PBEsol on HSE06 geometries gives interstitial C (charge -1; spin moment 1 μB; 3.1 Å into the 4H-SiC from the interface at the Si face (0001) of 4H-SiC; nearest its centre are C at 0.0 Å, C at 1.4 Å and Si at 1.8 Å) in a stack of SiO<sub>2</sub> on the polar planes of SiC (4H polytype) (remark: atoms' shifts narrowly missed their lab check; one small model of the interface) an initial-state C 1s core-level shift (CLS) in binding energy due to the defect for a single atom at 2.8 Å from its centre (higher in value of 2 inequivalent sites there) of -0.49 eV, an initial-state Si 2p binding energy shift due to the defect, for a single atom 2.9 Å from the defect centre of -1.29 eV, an initial-state Si 2p binding energy shift due to the defect, for a single atom 3.0 Å from the defect centre of -0.32 eV, a defect-induced ΔE<sub>B</sub>(C 1s) (initial state, one atom 3.0 Å from the defect center, lower of 2 distinct values there) of -0.30 eV, an initial-state C 1s core-level shift (CLS) in binding energy due to the defect for a single atom at 3.0 Å from its centre (higher in value of 2 inequivalent sites there) of -0.24 eV and a mean initial-state Si 2p core-level shift (CLS) in binding energy due to the defect for 2 atoms at 3.1 Å from its centre of -0.39 eV.